1. a-InGaZnO (In:Ga:Zn = 4:1:1), O atom (neighbours Zn at 1.91 Å (which has 4 O), In at 2.17 Å (6 O), In at 2.21 Å (6 O), In at 2.23 Å (6 O); 2.35 Å from the defect) at interstitial H (charge 0; as H on metal; nearest metals Zn at 2.0 Å, In at 2.2 Å, Zn at 2.6 Å, In at 2.8 Å and In at 3.1 Å): HSE06 on r²SCAN geometries (remark: a learned potential made the glass; the structure isn't a minimum in HSE06; this form is never the stable one in HSE06) isotropic ¹⁷O hyperfine coupling -27.1 MHz, principal ¹⁷O hyperfine value (smallest in size) -14.8 MHz, principal ¹⁷O hyperfine value (middle in size) -15.0 MHz, principal ¹⁷O hyperfine value (largest in size) -51.7 MHz
2. a-InGaZnO (In:Ga:Zn = 2:1:3), O atom (neighbours Zn at 1.91 Å (which has 3 O), Zn at 1.92 Å (5 O), Zn at 1.96 Å (5 O), Zn at 2.36 Å (4 O); 2.6 Å from the defect) at interstitial H (charge 0; as H on metal; nearest metals Zn at 1.7 Å, Zn at 1.8 Å, Zn at 2.1 Å, Zn at 3.5 Å and Ga at 3.5 Å): LAK on r²SCAN geometries (remark: a learned potential made the glass; the structure isn't a minimum in HSE06; this form is never the stable one in HSE06) isotropic ¹⁷O hyperfine coupling -24.3 MHz, principal ¹⁷O hyperfine value (smallest in size) -5.3 MHz, principal ¹⁷O hyperfine value (middle in size) -5.3 MHz, principal ¹⁷O hyperfine value (largest in size) -62.3 MHz